Computed values

SevenNet-l3i5+D3(BJ) (machine-learned potential) predicts that a two-dimensional structure of lizardite (Mg3H4Si2O9) (P31m, trigonal) (number of layers: 1) has an energy of cleavage of 0.6 J/m2.
rVV10 predicts that a two-dimensional structure of rhombohedral HfS2 (R-3m, rhombohedral) (number of layers: 1) has an energy of cleavage of 0.3 J/m2.
r2SCAN+D3(BJ) gives a two-dimensional structure of monoclinic MoV2Te6 (C2/m, monoclinic) (number of layers: 1) an energy of cleavage of 0.5 J/m2.
PET-OMAD-S+D3(BJ) (machine-learned potential) gives a two-dimensional structure of trigonal AsSeCl (P3m1, trigonal) (number of layers: 1) an energy of cleavage of 0.5 J/m2.
r2SCAN+D3(BJ) gives a two-dimensional structure of rhombohedral SbSe2 (R-3m, rhombohedral) (N = 2 layers) an energy of cleavage of 0.4 J/m2.
HSE06+D3 predicts that a sheet of SiSTe (P21/c) (2 layers) has an energy of cleavage of 0.2 J/m2.
r2SCAN+D3(BJ) gives a two-dimensional structure of monoclinic VMo2S3Se3 (Cm, monoclinic) (number of layers: 1) an energy of cleavage of 0.5 J/m2.
rVV10 predicts that a two-dimensional structure of monoclinic ZrHf2S4Se2 (C2, monoclinic) (number of layers: 1) has an energy of cleavage of 0.4 J/m2.
rVV10 gives a two-dimensional structure of monoclinic VHf3S2Se6 (Cm, monoclinic) (number of layers: 1) an energy of cleavage of 0.4 J/m2.
SCAN+rVV10 gives a sheet of TeSe2 (C2) (3 layers) an energy of cleavage of 0.4 J/m2.
r2SCAN+D3(BJ) gives a two-dimensional structure of monoclinic YClBr2 (C2/m, monoclinic) (N = 3 layers) an energy of cleavage of 0.2 J/m2.
r2SCAN+rVV10 predicts that a two-dimensional structure of triclinic CoAuF6 (P-1, triclinic) (N = 2 layers) has an energy of cleavage of 0.4 J/m2.
r2SCAN+D3(BJ)-ATM predicts that a two-dimensional structure of monoclinic CaOCl (C2/m, monoclinic) (number of layers: 1) has an energy of cleavage of 0.2 J/m2.
r2SCAN+D3(BJ) gives a two-dimensional structure of monoclinic Bi2Sb2STe5 (Cm, monoclinic) (N = 2 layers) an energy of cleavage of 0.3 J/m2.
HSE06+D3 predicts that a two-dimensional structure of monoclinic Sb2SSeTe (Cm, monoclinic) (N = 2 layers) has an energy of cleavage of 0.3 J/m2.
r2SCAN+D3(BJ) predicts that a sheet of TaMoSe4 (Cm) (2 layers) has an energy of cleavage of 0.5 J/m2.
r2SCAN+D3(BJ) predicts that a two-dimensional structure of trigonal Ac2SiBr2 (P-3m1, trigonal) (number of layers: 1) has an energy of cleavage of 0.2 J/m2.
r2SCAN+D3(BJ) predicts that a two-dimensional structure of monoclinic ReMoS4 (Cm, monoclinic) (number of layers: 1) has an energy of cleavage of 0.5 J/m2.
HSE06+D3 predicts that a sheet of Zr2TiSn2Se10 (C2/m) (1 layer) has an energy of cleavage of 0.2 J/m2.
r2SCAN+D3(BJ) gives a two-dimensional structure of monoclinic SnZrS2Se2 (Cm, monoclinic) (N = 2 layers) an energy of cleavage of 0.3 J/m2.
rVV10 gives a sheet of SnGeS2Se2 (P21/m) (4 layers) (remark: doubtful: the cell may not be fully relaxed) an energy of cleavage of 0.4 J/m2.
r2SCAN+D3(BJ) predicts that a two-dimensional structure of rhombohedral ZrSeHI (R3m, rhombohedral) (N = 3 layers) has an energy of cleavage of 0.6 J/m2.
r2SCAN+D3(BJ) gives a two-dimensional structure of trigonal TlLaI (P-3m1, trigonal) (number of layers: 1) an energy of cleavage of 0.2 J/m2.
rVV10 gives a two-dimensional structure of triclinic SbBO3 (P-1, triclinic) (N = 2 layers) an energy of cleavage of 0.5 J/m2.
r2SCAN+D3(BJ) gives a sheet of Hf2S3Se (P-3m1) (2 layers) an energy of cleavage of 0.3 J/m2.
r2SCAN+D3(BJ) gives a two-dimensional structure of rhombohedral ScBr3 (R-3, rhombohedral) (N = 4 layers) an energy of cleavage of 0.2 J/m2.
PET-OMat-S+D3(BJ) (machine-learned potential) gives a two-dimensional structure of monoclinic BiSbSeTe2 (Cm, monoclinic) (number of layers: 1) an energy of cleavage of 0.4 J/m2.
r2SCAN+rVV10 gives a two-dimensional structure of tetragonal CoTe (P4/nmm, tetragonal) (number of layers: 1) an energy of cleavage of 0.6 J/m2.
r2SCAN+rVV10 gives a sheet of 1T'-WTe2 (P21/m) (3 layers) an energy of cleavage of 0.4 J/m2.
PET-MAD-S 1.6+D3(BJ) (machine-learned potential) gives a two-dimensional structure of monoclinic Bi2Sb4S4Te5 (Cm, monoclinic) (N = 2 layers) an energy of cleavage of 0.3 J/m2.
rVV10 predicts that a two-dimensional structure of monoclinic In2Te5 (C2/m, monoclinic) (N = 2 layers) has an energy of cleavage of 0.4 J/m2.
rVV10 predicts that a sheet of LuScS2Br2 (Pmm2) (2 layers) has an energy of cleavage of 0.3 J/m2.